With LAK on r2SCAN geometries, we obtain for a Ga atom (bonded to 4 O; 3.26 Å from the defect) at an O vacancy holding two H (charge +2; as one H on metal and a hydroxyl; the missing O was bonded to 3 In and 1 Zn; nearest metals In at 1.8 Å, Zn at 2.0 Å, In at 2.4 Å, In at 2.6 Å and Ga at 3.5 Å) in InGaZnO4 in the amorphous phase (remark: such values missed their lab check; a learned potential made the glass; includes a lasting rearrangement of the glass) a quadrupole coupling C_Q of ⁷¹Ga of 12.3 MHz.